Simulation summary

HSE06 on r2SCAN geometries run on Ga2O3 in the amorphous phase, Ga atom (bonded to 5 O; 4.00 Å from the defect) at an O vacancy with one H 2.1 Å away (charge -1; as H on metal; the missing O was bonded to 3 Ga; the metals nearest to the vacant site are Ga at 1.4 Å, Ga at 1.6 Å, Ga at 2.2 Å, Ga at 3.2 Å and Ga at 3.6 Å) (remark: such values missed their lab check; a learned potential made the glass; metals trap two of the electrons) finished: C_Q(⁷¹Ga) = -19.0 MHz
PBEsol on HSE06 geometries run on 4H-SiC, Ga–Ga defect pair (Ga_Si–Ga_Si), 4H polytype, charge -1, spin 1/2, on the hexagonal site of Si and the hexagonal site of Si, about Cs symmetry, nucleus: Si with 4 C at 1.83 to 1.89 Å, 1.83 Å from the atom with the most spin finished: site spin magnetisation (Voronoi-cell integration) = 0.004 electrons
HSE run on 2H-AlN, Li–Li defect pair (Li_Al–Li_Al), charge -1, spin 1/2, about C1 symmetry, nucleus: Al with 4 N at 1.86 to 1.95 Å, 1.95 Å from the atom with the most spin (remark: the ground state is unsure; the isotropic part lacks core polarization) finished: smallest-magnitude principal value of the ²⁷Al hyperfine tensor = -5.12 MHz, intermediate-magnitude principal component of A(²⁷Al) = -9.73 MHz, aluminum-27 A-tensor principal value with the largest magnitude = -10.9 MHz
PBEsol ΔSCF on r2SCAN+rVV10 geometries run on silicon (100) surface in the 2×1 reconstruction with one fluorine atom bonded to each dimer atom, N atom (bonded to 2 C and Sn; one of 3 alike) of intact adsorbed Sn(NMe2)4, adsorbate coverage of 0.85 per nm² (remark: not checked against measurements; at best metastable, as a reacted form is lower) finished: N 1s CLS w.r.t. N coordinated to 2 C and 1 Sn in a free Sn(NMe2)4 molecule = 1.01 eV
r²SCAN run on VN (P-6m2), Cl bound to the N vacancy, Cl coordination: 6 V + 8 N (remark: rough, from a coarse k-mesh) finished: relaxation volume = 8.7 Å^3
r²SCAN run on extra oxygen atom in an interstitial position near the SiO2/SiC(11-20) boundary (4H polytype), on the amorphous SiO2 side of interface 1 at 0.8 Å, 2 Si neighbours in the +1 state and 2 Si in the -2 state, Fermi level at the valence-band maximum of 4H-SiC, isolated O2 molecules as reservoir (remark: one site in one model; its rebonding leaves an atom further out short of a bond; the defect moves or rebonds away from this site; not converged with the cell's size; its depth differs with its charge; not checked against measurements) finished: formation energy for a defect charge of -2 = 1.80 eV
r²SCAN run on LiNbO3-type LiTaO3, Pt dopant on a Li site (Pt_Li) finished: net atomic charge of Pt from Bader analysis, defect charge state +6 = 2.00 e, net atomic charge of Pt from Bader analysis, defect charge state +5 = 1.91 e, net atomic charge of Pt from Bader analysis, defect charge state +4 = 1.79 e, net atomic charge of Pt from Bader analysis, defect charge state +3 = 1.60 e, net atomic charge of Pt from Bader analysis, defect charge state +1 = 0.89 e, net atomic charge of Pt from Bader analysis, defect charge state -1 = 0.13 e
GGA-PBEsol run on polar orthorhombic HfO2 (space group Pca2_1) with 3.12% of the cations replaced by La and 1.56% of the anions replaced by H, zero external stress, random alloy modelled by one Hf31LaO63H SQS finished: ⟨ε^S⟩, static relative permittivity = 22.5, clamped static relative permittivity along a (long axis) = 20.0, b-axis static k value at fixed strain = 24.7, κ along the polar axis c (static, fixed strain) = 22.7
PBEsol ΔSCF on r2SCAN+rVV10 geometries run on bare MgO(100), W atom (bonded to 4 N, and to O of the surface) of intact adsorbed W(NtBu)2(NMe2)2, coverage 0.57 per nm² (remark: not checked against measurements; less sure for a transition metal in a compound) finished: core-level W 4f7/2 binding-energy shift (relative to W bonded to 4 N in gaseous W(NtBu)2(NMe2)2) = -0.22 eV
r²SCAN run on amorphous ternary oxide containing gallium and zinc in a mole ratio of 1 to 1, Ga atom (bonded to 4 O; 2.73 Å from the defect) at an O vacancy (charge +2; the missing O was bonded to 2 Ga and 1 Zn; nearest metals Ga at 1.7 Å, Ga at 2.0 Å, Zn at 2.3 Å, Ga at 2.6 Å and Ga at 2.7 Å) (remark: such values missed their lab check; a learned potential made the glass) finished: C_Q(⁷¹Ga) = -19.8 MHz, quadrupole asymmetry parameter η = 0.83
rev-vdW-DF2 run on dissociation of adsorbed N2O into adsorbed NO and N on O-precovered Ir(111) (9.7 O atoms per nm²), 1.03 nm² of surface per periodic cell (remark: not checked against measurements; the layer rearranges into a higher form than its reference, and a lower one may exist; the search may have missed a lower arrangement of the layer) finished: ΔEr (each adsorbed species calculated separately) = 0.63 eV
HSE run on monoclinic ZrO2 (P21/c), N–Hf defect pair (N_O–Hf_Zr), charge +2, spin 1/2, on the O site with 3 Zr at a mean 2.09 Å, about C1 symmetry, nucleus: O with 1 N at 1.38 Å and 3 Zr at 2.29 to 2.31 Å, 1.38 Å from the atom with the most spin finished: p contribution to the site's PAW-sphere spin magnetisation = 0.092 electrons
r²SCAN run on a-InGaZnO4 obtained at a quenching rate of 270 K ps⁻¹, Zn atom (with a share of the trapped electrons; neighbours O at 1.98, 2.17 and 2.20 Å; nearest metal In at 2.58 Å; 1.57 Å from the defect) at an O vacancy with one H 3.0 Å away (charge -1; as H on metal; the missing O was bonded to 1 In, 1 Ga and 1 Zn; the metals nearest to the vacant site are Zn at 1.6 Å, In at 2.0 Å, Ga at 2.5 Å, Zn at 3.1 Å and Zn at 3.5 Å) (remark: a learned potential made the glass; it may ionize in a larger cell; metals trap two of the electrons, and in HSE06 such forms are almost never as stable as charge +1; includes a lasting rearrangement of the glass) finished: gain ΔNs in sphere-integrated s-state occupation, referenced to the same atom in the defect-free system = 0.10
HSE06 on r2SCAN geometries run on amorphous In-Ga-Zn-O (In:Ga:Zn = 3:2:1), O atom (bonded to 2 In and 1 Ga; 3.32 Å from the defect) at an O vacancy (charge 0; the missing O was bonded to 1 In and 2 Ga; nearest metals Ga at 1.5 Å, Ga at 1.7 Å, In at 2.7 Å, Ga at 3.3 Å and Zn at 3.6 Å) (remark: such values missed their lab check; a learned potential made the glass) finished: ¹⁷O NMR quadrupolar coupling parameter C_Q = 5.73 MHz
PBE0-D3(BJ)/SMD//B3LYP-D4 run on Ti-O bond-breaking step in the wet etch of TiF3-OSi(OH)3 (cluster model of Ti silicate) by aqueous H2O2 (O-O bond retained), pathway with the entering group first bound to the metal, at 1 M etchant with 3 more explicit waters (remark: this method missed its lab check; the metal has fewer neighbors than in many solids, so may react far more easily than its film; the metal may hold too few waters; ωB97M-V's barriers on metals are below measured ones; forms with a further bridge, which can be much lower, were left out) finished: effective activation Gibbs energy at 25 °C (maximum rise above the lowest preceding minimum, reactants included) = 24.8 kJ mol⁻¹, log10 of the reaction rate per bond in 1/s from the Eyring equation at 25 °C with 1 M etchant = 8.5
HSE06//r2SCAN+rVV10 run on diamond(111), with one H on each top C atom, after adsorbing 2.3 H per nm², reaction 1/2 H2(g) → H(surface), simulation cell with a 0.88 nm² cross-section parallel to the surface (remark: r2SCAN+rVV10 missed its lab check on metals; a rebuilt layer, which a real surface needn't reach) finished: avg. reaction energy, zero to current coverage = 1.14 eV
RPBE ΔSCF on r2SCAN+rVV10 geometries run on bare Al(111), C atom (in C5H5; bonded to H and 2 C; one of 4 alike) of the adsorbed product of the step CoCp2 → Co(C5H5)* + C5H5*, coverage 0.91 per nm² (remark: its lab check passed, but had no case like this; the product may have lower forms) finished: C 1s binding energy (referenced to the Fermi level, calibrated to one measured line) = 284.11 eV
r²SCAN run on carbon substituted for silicon at the (101) twin boundary in C54-structured TiSi2, on the Si site 1.2 Å from the boundary plane, 1 solute atom per 0.80 nm², a < b < c setting (remark: not checked against measurements) finished: segregation energy from its most stable form, off the lattice sites beside an empty Si site, in bulk TiSi2 (negative if bound) = -0.42 eV
rev-vdW-DF2//r2SCAN+rVV10 run on clean Y2O3(111) slab with the bixbyite structure, ligand transfer O* + BF3 → O-BF2* + F*, which hands F to a top Y atom (originally bonded to 5 O), simulation cell with a 1.94 nm² cross-section parallel to the surface (remark: not checked against measurements; the ligand ends on another atom) finished: activation barrier relative to the adsorbed state = 0.43 eV, TS energy relative to separated reactants = -2.19 eV, reverse activation energy = 0.49 eV
r2SCAN+rVV10 run on hydroxylated monoclinic HfO2(-111) slab carrying 2.3 terminal OH groups, 2.3 bridging OH groups and 2.3 H2O molecules per square nanometer of surface, C atom (in C4H13N2Si; bonded to 3 H and N; one of 4 alike) of the adsorbed product of the step O-H* + SiH(NMe2)3 → O-SiH(NMe2)2* + HNMe2, adsorbate coverage of 0.76 per nm² (remark: the product may have lower forms) finished: shortest C-H bond distance = 1.09 Å, length of the longest carbon–hydrogen bond = 1.10 Å, d(C–N) = 1.48 Å, vertical distance above the highest heavy atom of the adsorbate-free surface = 1.2 Å
HSE run on orthorhombic PbZrO3, Bi dopant on a Zr site (Bi_Zr), using elemental reference phases for the atomic chemical potentials (remark: a hybrid suits this metal reservoir poorly; not checked against measurements) finished: formation energy ΔEf with the Fermi level at the center of the bandgap = 7.99 eV, lowest-formation-energy charge state at midgap = -1 e, ΔEf(q = +1) with the Fermi energy at the VBM = 7.07 eV, ΔEf(q = -1) with the Fermi energy at the VBM = 9.96 eV, ΔEf(q = -3) with the Fermi energy at the VBM = 16.85 eV
r²SCAN run on sinoite (Si2N2O), vanadium dopant on a Si site, net spin moment: 2 μB for charge -1, 3 μB for charge -2 (remark: one charge would lose its carrier to a band; the carrier changes its orbital on the way; such barriers missed their lab check, and real ones can be far lower) finished: classical thermal barrier for electron capture from the 1D configuration-coordinate model, starting charge state -1 = 0.26 eV, Marcus barrier height for electron trapping at the defect with charge -1 = 0.25 eV
r²SCAN run on HfZrO4 (Pc), Sc–N defect pair (Sc_Hf–N_O), polar orthorhombic phase, Hf and Zr in alternate (001) planes, charge 0, at a 3-fold site of O, C1 symmetry, atom: the defect's N, with 1 O, 1 Hf, 1 Sc and 2 Zr as neighbours finished: Einstein frequency along the stiffest axis (all other atoms fixed) = 671 cm^-1, ν̃_E (intermediate-stiffness axis, all other atoms fixed) = 558 cm^-1, lowest vibrational wavenumber from the single-atom partial Hessian (all other atoms frozen) = 395 cm^-1
HSE run on α-Al2O3 (R-3c), C dopant on an Al site (C_Al), net spin moment: 2 μB for charge +3, 1 μB for charge +2 (remark: such energies were too low in their lab check) finished: photon energy of vertical emission on electron capture at charge +3, if radiative = 6.57 eV, E_abs for hole photoemission to the valence band from q = +3 (vertical) = 1.55 eV
harmonic transition-state theory on rev-vdW-DF2 run on surface decomposition of CH2CH(CH2)N* to CH2CHCH2* + N* on the Al termination of NiAl(100) (remark: this method missed its lab check on barriers) finished: log10 k_fwd (s⁻¹) at 200 °C = 2.0, log10 k_fwd (s⁻¹) at 300 °C = 4.1, log10 k_fwd (s⁻¹) at 400 °C = 5.5, log10 kb (s⁻¹ per site, unit coverages) at 300 °C = 0.3
transition-state theory with Eckart tunneling on ωB97M-V//ωB97X-D3(BJ) run on CpRh(C4H6) + HBr gas-phase protolysis to Rh(CH2CHCHCH2)Br + CpH (remark: this method missed its lab check on rates) finished: log10 of the high-pressure-limit rate constant (cm³ molecule⁻¹ s⁻¹) at 100 °C = -25.4, log10 of the high-pressure-limit rate constant (cm³ molecule⁻¹ s⁻¹) at 200 °C = -23.0, log10 of the high-pressure-limit rate constant (cm³ molecule⁻¹ s⁻¹) at 300 °C = -21.3, log10 of the high-pressure-limit rate constant (cm³ molecule⁻¹ s⁻¹) at 400 °C = -20.2
r²SCAN run on α-quartz SiO2 (P3221), F–Zr defect pair (F_i–Zr_Si), lowest-energy structure taken separately for each charge (remark: not checked against measurements) finished: V_rel (q = -1, EF = VBM) = 44.1 Å^3, defect relaxation volume in charge state -1 at EF = E_CBM = 29.2 Å^3, ∂E^f/∂ε_biax, (001) plane, tensile ε > 0, q = -1, EF = VBM = -239 meV/%, lowest slope of formation energy vs. tensile strain among defect orientations, uniaxial stress along [100], charge -1, Fermi level at the valence band maximum = -142 meV/%, max. dE_f/dε over orientations (uniaxial stress ∥ [100], tensile ε > 0, q = -1, EF = E_VBM) = -57 meV/%
ωB97M-V//ωB97X-D3(BJ) run on gas-phase reaction Cu(acac)2 + SiCl4 → Cu(acac)Cl + SiCl3OC(CH3)(CHC(CH3)(O)), acac: acetylacetonate (remark: not checked against measurements) finished: enthalpy change of the reaction at 298 K = 36.5 kJ mol⁻¹, free enthalpy of reaction ΔrG at 100 °C and 1 bar = 25.7 kJ mol⁻¹, free enthalpy of reaction ΔrG at 200 °C and 1 bar = 23.2 kJ mol⁻¹, free enthalpy of reaction ΔrG at 300 °C and 1 bar = 20.8 kJ mol⁻¹, free enthalpy of reaction ΔrG at 400 °C and 1 bar = 18.4 kJ mol⁻¹
r2SCAN on r2SCAN+rVV10 geometries run on bare TiN(100), surface Ti atom (bonded to 5 N, and to Cl of the adsorbate; 0.1 Å above the adsorbate-free surface's top heavy atom) beside the adsorbed product of the step TiCl4 → TiCl3* + Cl*, coverage 0.86 per nm² (remark: not fully relaxed in its magnetic state; the product may have lower forms) finished: ground-state q_Bader(Ti) = 1.94 e, q_Bader(Ti) with the core hole (hole charge included) = 1.57 e, local spin moment ms(Ti) in the ground state = 0.00 μB, local spin moment of Ti in the presence of the core hole = 0.16 μB
r2SCAN+rVV10 run on polar orthorhombic (Pca21) HfO2 with Mg on 6.25% of the cation sites and compensating vacancies on 3.12% of the O sites, film orientation (111), biaxial strain +2%, one Hf30Mg2O62 SQS, switching path: uniform, via tetragonal (remark: the tetragonal structure is distorted) finished: average relative displacement of anions and cations on polarization reversal = 0.468 Å, effective anion charge averaged over the switching path = -1.96 e
harmonic transition-state theory on r2SCAN+rVV10//rev-vdW-DF2 run on dissociation of adsorbed HCHO into adsorbed HCO and H on Cl-precovered Mo(110) (8.9 Cl atoms per nm²), 1.12 nm² of surface per periodic cell (remark: the same calculation in rev-vdW-DF2 missed its lab check on clean surfaces' barriers; the layer rearranges into a higher form than its reference, and a lower one may exist) finished: log10 k_fwd (s⁻¹) at 200 °C = 7.9, log10 k_fwd (s⁻¹) at 300 °C = 8.8, log10 k_fwd (s⁻¹) at 400 °C = 9.5, log10 kb (s⁻¹ per site, unit coverages) at 300 °C = 6.1
GGA-PBEsol run on B solute at the Σ9(221)[1-10] STGB in bcc W, one solute per 0.90 nm² of boundary area (remark: only its sign in r2SCAN was checked against measurements) finished: change in ideal work of separation per segregant atom, Rice-Wang thermodynamic model, segregant remaining at its as-fractured site (negative if embrittling) = 2.14 eV